At the optB88-vdW//r²SCAN+rVV10 level, the reaction [C2F3O2]* + HfCl4 → Cl* + [C2F3O2]HfCl3* at a full inhibitor layer of CF3COOH (bound by CF3COOH → C2O2F3* + ½ H2; 6.1 per nm²) on clean Cu(111) (1.48 nm² cell) (remark: not checked against measurements; the top may be a constrained point on the way into the layer) shows an ETS relative to the separated reactants of 1.29 eV.

At the r²SCAN+rVV10 level, the reaction MoCl5 → MoCl4* + Cl* at a full inhibitor layer of ethanol (bound by EtOH + OH* → C2H5O* + H2O; 5.9 per nm²), less one molecule per cell, on amorphous HfO2 with 6.7 OH per nm² (1.19 nm² cell) (remark: not checked against measurements; one patch of a glass that a learned potential made) shows an ETS relative to the separated reactants of 1.06 eV and a TS energy on the inhibited surface relative to that on the uninhibited surface, each at its best site of 3.64 eV.

According to HSE06-D3(BJ)//r²SCAN+rVV10, the reaction N-H* + MoO2(acac)2 → N-MoO2(acac)* + Hacac (MoO2(acac)2 = bis(acetylacetonato)dioxomolybdenum) at a full inhibitor layer of acetylacetone (enol) (bound by Hacac + NH2* → C5H7O2* + NH3; 3.4 per nm²), less one molecule per cell, on a-Si3N4 with 4.3 NH2/nm² and 4.3 NH/nm² (1.16 nm² cell) (remark: not checked against measurements; its edge-sharing tetrahedra may be unusually reactive; one patch of a glass that a learned potential made; the slab has a lower form) has an ETS relative to the separated reactants of 1.14 eV, a TS energy on the inhibited surface relative to that on the uninhibited surface, each at its best site of 1.84 eV, an energy of the adsorbed products relative to the separated reactants of 0.10 eV and a reaction energy including product desorption, relative to the separated reactants of 0.24 eV.

At the optB88-vdW//r²SCAN+rVV10 level, the reaction [O]* + MoCl5 → Cl* + [O]MoCl4 at a full inhibitor layer of butanoic acid (bound by nPrCOOH → C4H7O* + O* + ½ H2; 4.0 per nm²) on clean W(110) (1.48 nm² cell) (remark: not checked against measurements; an unconfirmed saddle) shows an ETS relative to the separated reactants of -1.28 eV and an activation barrier from the adsorbed state of 0.08 eV.

According to rev-vdW-DF2//r²SCAN+rVV10, the reaction O-H* + Ru(tmm)(CO)3 → O-Ru(CO)3(tmm·H)* (Ru(tmm)(CO)3 = tricarbonyl(trimethylenemethane)ruthenium) at a full inhibitor layer of butylphosphonic acid (bound by BuPO3H2 + OH* → PC4H10O3* + H2O; 3.4 per nm²) on a-SiO2 (4.1 OH/nm²) (1.45 nm² cell) (remark: not checked against measurements; a structure isn't fully relaxed; from a constrained structure, not a true saddle; one patch of a glass that a learned potential made; the slab has a lower form) has an ETS relative to the separated reactants of 3.20 eV, an activation barrier from the adsorbed state of 3.85 eV and a TS energy on the inhibited surface relative to that on the uninhibited surface, each at its best site of 2.96 eV.

According to optB88-vdW//r²SCAN+rVV10, the reaction MoCl5 → MoCl4* + Cl* at a full inhibitor layer of aniline (bound by aniline + OH* → C6H6N* + H2O; 2.7 per nm²) on a-TiO2 (4.1 OH/nm²) (1.46 nm² cell) (remark: not checked against measurements; one patch of a glass that a learned potential made) has an ETS relative to the separated reactants of -1.16 eV and a TS energy on the inhibited surface relative to that on the uninhibited surface, each at its best site of 0.14 eV.

According to rev-vdW-DF2//r²SCAN+rVV10, the reaction HfCpCl3 → Hf(C5H5)Cl2* + Cl* (HfCpCl3 = trichloro(cyclopentadienyl)hafnium) at a full inhibitor layer of bis(dimethylamino)dimethylsilane (bound by SiMe2(NMe2)2 → SiC6H17N2* + ½ H2; 1.9 per nm²) on bare Ru(0001) (1.57 nm² cell) (remark: not checked against measurements; the inhibitors move aside, over an unknown barrier; the top may be a constrained point on the way into the layer) has an ETS relative to the separated reactants of 0.81 eV and a TS energy on the inhibited surface relative to that on the uninhibited surface, each at its best site of 3.20 eV.

According to optB88-vdW//r²SCAN+rVV10, the reaction AlEt3 → AlEt2* + Et* (AlEt3 = triethylaluminium) at a full inhibitor layer of butanethiol (bound by BuSH → C4H9S* + ½ H2; 5.9 per nm²), less one molecule per cell, on clean Mo(110) (1.54 nm² cell) (remark: not checked against measurements; the inhibitors move aside, over an unknown barrier; the top may be a constrained point on the way into the layer) has an ETS relative to the separated reactants of 3.09 eV and a TS energy on the inhibited surface relative to that on the uninhibited surface, each at its best site of 5.15 eV.

According to optB88-vdW//r²SCAN+rVV10, the reaction [C4H9N]H* + Ru(EtCp)2 → [C4H9N]Ru(EtCp)* + EtCpH (Ru(EtCp)2 = bis(ethylcyclopentadienyl)ruthenium) at a full inhibitor layer of butylamine (bound by BuNH2 → C4H10N* + ½ H2; 5.6 per nm²), less one molecule per cell, on bare (100) face of TiN (1.78 nm² cell) (remark: not checked against measurements; a lower path may exist; from a constrained structure, not a true saddle) has an ETS relative to the separated reactants of 5.38 eV and an activation barrier from the adsorbed state of 6.51 eV.

At the optB88-vdW//r²SCAN+rVV10 level, the reaction MoO2Cl2 → MoO2Cl* + Cl* at a full inhibitor layer of trimethoxy(propyl)silane (bound by Si(nPr)(OMe)3 → SiC6H15O3* + ½ H2; 1.8 per nm²) on clean Pt(111) (1.67 nm² cell) (remark: not checked against measurements; from a constrained structure, not a true saddle; the top may be a constrained point on the way into the layer) shows an ETS relative to the separated reactants of -0.42 eV and a TS energy on the inhibited surface relative to that on the uninhibited surface, each at its best site of 0.68 eV.

At the rev-vdW-DF2//r²SCAN+rVV10 level, the reaction O-H* + HfCl4 → O-HfCl3* + HCl at a full inhibitor layer of butanethiol (bound by BuSH + OH* → C4H9S* + H2O; 3.0 per nm²), less one molecule per cell, on hydroxylated m-ZrO2(-111) with 4.5 × 10¹⁴ bridging OH/cm² (1.33 nm² cell) (remark: not checked against measurements; from a constrained structure, not a true saddle; the products lie above the transition state) shows an ETS relative to the separated reactants of -1.60 eV and a TS energy on the inhibited surface relative to that on the uninhibited surface, each at its best site of 0.36 eV.

At the r²SCAN on r²SCAN+rVV10 geometries level, the reaction Si-H + H2O → Si-OH + H2 of one molecule with one Si-H bond in hydrogenated a-SiCN containing 21 atom % H (Si46N32C26H28 supercell) (at one 1.48 Å bond picked as typical, with the attacked Si bonded to 1 H, 1 N and 2 C, and the leaving H to 1 Si) (remark: barely checked against measurements; the glass is a bond-switching model; this glass's gap and easiest reactions may be those of defects; probably about 0.2 eV too low, to judge by coupled cluster on molecules) shows a saddle-point energy (isolated molecule + pristine glass taken as zero) of 1.45 eV and an activation energy relative to the molecule's lowest-energy state next to the bond of 1.75 eV.

According to r²SCAN+rVV10, the reaction O-H* + Ru(C6H6)(chd) → O-Ru(chd)(C6H6·H)* (Ru(C6H6)(chd) = (benzene)(1,3-cyclohexadiene)ruthenium) on amorphous Al2O3 with 7.2 OH per nm² (1.11 nm² cell) (remark: this method missed its lab check on barriers; a lower path may exist; one patch of a glass that a learned potential made; the slab has a lower form) has an ETS relative to the separated reactants of 0.99 eV.

At the r²SCAN+rVV10 level, the reaction [C4H9S]* + MoCl5 → Cl* + [C4H9S]MoCl4 at a full inhibitor layer of butanethiol (bound by BuSH + OH* → C4H9S* + H2O; 4.1 per nm²) on amorphous WO3 with 4.1 OH per nm² (a model of tungsten's native oxide) (1.46 nm² cell) (remark: not checked against measurements; a lower path may exist; an unconfirmed saddle; one patch of a glass that a learned potential made) shows an ETS relative to the separated reactants of 0.30 eV and an activation barrier from the adsorbed state of 0.97 eV.

According to r²SCAN on r²SCAN+rVV10 geometries, the reaction P-O + H2 → P-H + H-O of one molecule with one P-O bond in borophosphosilicate glass with three B and two P to 14 Si (modelled as Si28B6P4O75) (at one 1.57 Å bond picked for a low product, with the attacked P bonded to 4 O, and the leaving O to 1 P and 1 Si at an angle of 163° to the bond) (remark: barely checked against measurements; the glass is a bond-switching model; probably about 0.2 eV too low, to judge by coupled cluster on molecules; the highest of 2 saddles; the H passes by way of another atom; a higher saddle may lie on the way) has a saddle-point energy (isolated molecule + pristine glass taken as zero) of 2.26 eV and an activation energy relative to the molecule's lowest-energy state next to the bond of 2.28 eV.